Calculated properties

Nb8BC7 (space group No. 225), no spin | DFT-r2SCAN | cell volume per atom: 11.4 A^3/atom
LiV2N3 (space group Cmcm), (001) surface | DFT-r2SCAN | surface energy: 0.62 J/m^2
Cd24HgMg7Te32 (space group No. 42) | HSEsol | density: 5.49 g cm⁻³ | E_compound − E_competing phases: 2 meV per atom
NiAs-type TiAs (space group P63/mmc) | r2SCAN+rVV10 | proportion of the equilibrium crystal habit covered by {0001} faces: 0.0 %
Ni15AgSr16O48 (space group No. 1) | r2SCAN+U | cell volume per atom: 12.2 A^3/atom
Mn3SnC (space group Pm-3m), (100) surface | DFT-r2SCAN (remark: on the Mn2C side of (100), next to Mn) | kinetic barrier to dissociative adsorption of CH4 gas with the r2SCAN meta-GGA: 1.365 eV | E_ads(dissociated CH4, adjacent fragments, r2SCAN): 0.62 eV | energy of the CH4 dissociation transition state with the r2SCAN functional: 1.36 eV
Ga2FeMn (space group No. 123) | DFT-r2SCAN | maximum local magnetic moment: 3.35 μB | saturation magnetic polarisation Js: 0.16 T | magnitude of the spin polarization at the Fermi level: 2 % | energy gain of the FM state over the most stable alternative spin configuration: -93 meV per magnetic atom
Ta4BaO11 (space group No. 182) | DFT-HSE06 | computed energy band gap: 5.01 eV
srilankite Ti2ZrO6 | DFT-HSE06 | computed energy band gap: 4.86 eV
TaTi15S32 (space group No. 166) | DFT-r2SCAN | bulk modulus B: 54 GPa
VTiN2 (space group No. 123) | DFT-r2SCAN | equilibrium crystal shape (ECS) elongation: 1 | Wulff shape flatness: 1.03 | Wulff area fraction of the main facet family: 66 % | Wulff-shape surface energy Σγ_hkl A_hkl/ΣA_hkl: 1.51 J/m^2 | energy of formation of a 5 nm nanocrystal: -1.494 eV per atom | sphericity of the Wulff shape: 0.81
PbDy2N (space group No. 194) | DFT-HSE06 (remark: 4f levels left out) | computed energy band gap: 0.00 eV